With PBEsol on HSE06 geometries, we obtain for Pt on Si's site next to interstitial O in diamond cubic Si (space group Fd-3m) (charge -1, spin 1/2, about Cs symmetry, nucleus: Si with 4 Si at 2.36 to 2.37 Å, 5.92 Å from the atom with the most spin, mean of 2 alike) (remark: not a gapped ground state in this method; sensitive to the k-mesh; rough, as it's sensitive to the k-mesh; the isotropic part lacks core polarization) a ²⁹Si a_iso of -21.3 MHz and an anisotropic ²⁹Si hyperfine constant b (A∥ = a + 2b) of -2.65 MHz. Calculations on the oxygen interstitial paired with the silicon vacancy (O_i–V_Si) in 4H-SiC (space group P63mc, No. 186) (4H polytype, charge -1, spin 1/2, on the hexagonal site of Si, about Cs symmetry, nucleus: Si with 4 C at 1.84 to 1.90 Å, 1.84 Å from the atom with the most spin) with DD-PBE0 on HSE06 geometries (remark: the isotropic part lacks core polarization) yield a ²⁹Si a_iso of 26.2 MHz and an anisotropic ²⁹Si hyperfine constant b (A∥ = a + 2b) of 0.42 MHz.